At the DFT (PBEsol) level, BaCdF4 (R-3m) shows a compression modulus of 79 GPa.

At the DFT (r2SCAN) level, SiSn (P63mc) shows a modulus of rigidity (Hill average) of 42.37 GPa, a Hill-averaged Young's modulus of 104.0 GPa, a structural energy difference relative to the P3m1 form of 12.39 meV/atom, a Hill-averaged Poisson ratio of 0.227 and an empirical Vickers hardness estimate of 6.397 GPa.

At the PET-OMat-S (machine-learned potential) level, GdYPt2Sb2 (R3m) shows a stiffness matrix element C44 of 45.72 GPa, a Hill-averaged Poisson ratio of 0.293, a longitudinal wave speed cL in a polycrystal of 4.003 km/s, a transverse wave speed cT in a polycrystalline solid of 2.165 km/s and a Debye temperature from elastic wave velocities of 247.9 K.

According to SevenNet-0 (machine-learned potential), CaMgGe (F-43m) has an enthalpy of formation of -0.48 eV per atom.

At the HSE06@PBE level, Ag2InGaS4 (I-4) shows a calculated smallest direct gap of 1.661 eV.

According to PET-OMAD-S+D3(BJ) (machine-learned potential), TiSn3S5Se3 (P3m1) (-1.2% uniaxial strain along [1-100]) has a ΔE vs. the undeformed cell of 1.025 meV/atom and a uniaxial tensile stress (negative in compression) of -1.329 GPa.

According to HSE06@PBE, PbGe2Te2Se (P1) has a calculated smallest direct gap of 0.912 eV.

At the Stillinger-Weber (force field) level, a 2D form of WSSe (+3% uniaxial strain in its plane, at right angles to a shortest lattice vector, other dimensions held) shows a ΔE vs. the undeformed cell of 10.37 meV/atom and a 2D uniaxial stress σ (positive in tension) of 3.646 N/m.

According to DFT (PBEsol), Ag3PS3 (R3c) has an electron band mass of 0.45 m0.

When unstrained ZnO (wurtzite, P63mc) is measured, the band gap is 3.37 eV. According to GW (G₀W₀@LDA), B1 ZnO (-2% biaxial strain in the (111) plane) has a calculated smallest direct gap of 3.471 eV.

According to DFT (r2SCAN), HfTa2ZrSi4 (Pmm2) has a volume of 16.9 Å^3/atom.

At the DFT (PBE) level, Ge3C (P3m1) (-0.8% biaxial strain in the (0001) plane) shows a volume of 17.5 Å^3/atom.

At the RPBE level, LaPdCu4 (R3m) (at 6 GPa) shows a DOS within ~0.2 eV of EF of 0.483 states/eV per atom.

At the DFT (r2SCAN) level, BeCd4Se2Te3 (Cm) (-1% uniaxial strain along [001]) shows a volume of 29.7 Å^3/atom.

At the DFT (PBE) level, antifluorite Mg2Pb (+2% uniaxial strain along [110], other dimensions held) shows a DOS within ~0.2 eV of EF of 0.108 states/eV per atom, a ΔE vs. the undeformed cell of 2.449 meV/atom and a uniaxial tensile stress (negative in compression) of 1.163 GPa.

At the PET-OMat-S (machine-learned potential) level, ZrNbTi2Si4 (Pmm2) shows an enthalpy of formation of -0.48 eV per atom.

According to DFT (LDA), Ti4Mo2CN (P-3m1) (at 4 GPa) has a DOS within ~0.2 eV of EF of 0.897 states/eV per atom.

At the PET-OMat-S (machine-learned potential) level, LaIr3GeSi (P6/mmm) shows a volume of 17.5 Å^3/atom.

At the rev-vdW-DF2 level, Pb2SSe (P4/nmm) shows a theoretical density of 7.805 g/cm^3, a mean NN distance of 2.985 Å, a unit-cell edge length a of 4.294 Å, a length of lattice vector c of 12.13 Å and a mean Pb-site bond distance (CN = 3) of 3.015 Å.

At the SevenNet-l3i5 (machine-learned potential) level, RuWCN (P63mc) (remark: without LO-TO splitting) shows a top zone-centre optical mode of 897 cm-1.

Experiment gives GeSb4Te7 (amorphous) an optical gap of 0.5 eV (film, optical transmission). At the LDA (VWN) level, hexagonal GeSb4Te7 (P-3m1) (remark: doubtful: the gap is so narrow that the bands may be crossed or inverted) shows a calculated band gap of 0.07 eV.

According to GW (G₀W₀@PBE), Na3As (P63/mmc) has a calculated band gap of 0.67 eV.

At the DFT (PBEsol) level, Zn5SeTe4 (R3m) shows an electron band mass of 0.10 m0.

At the revPBE level, Sn2CGe (R3m) (+0.75% biaxial strain in the (0001) plane) shows a DOS within ~0.2 eV of EF of 0.173 states/eV per atom.

At the MACE-MPA-0+D3(BJ) (machine-learned potential) level, Zn2GeHfO6 (R3) shows a compression modulus of 152 GPa.

According to DFT (r2SCAN), CoZn5O6 (Cm) (remark: not the ground state) has a volume of 11.8 Å^3/atom.

According to DFT (PBE), LuInO3 (C2/m) has a mean In-site bond distance (CN = 4) of 2.173 Å.

According to PET-MAD-S 1.6 (machine-learned potential), In2PSb (R3m) has a wavenumber of the lowest-lying optical phonon at the Brillouin zone centre (negative if imaginary) of 43.79 cm-1.

At the DFT (PBE) level, HfTiZr2O8 (I-42m) shows a wavenumber of the lowest-lying optical phonon at the Brillouin zone centre (negative if imaginary) of 99.21 cm-1, a mean electronic dielectric constant ε∞ of 5.587, a long-wavelength index of refraction (isotropic average) of 2.364 and a birefringence (ne − no) of -0.166.

According to DFT (PBEsol), Pt6GeSi2 (P-6) has a volume of 14.6 Å^3/atom.

According to DFT (LDA), GeIn2S2Te2 (I-4m2) (remark: doubtful) has a DOS within ~0.2 eV of EF of 0.315 states/eV per atom.

At the LAK level, Be12Zr (I4/mmm) shows a DOS within ~0.4 eV of EF of 0.175 states/eV per atom.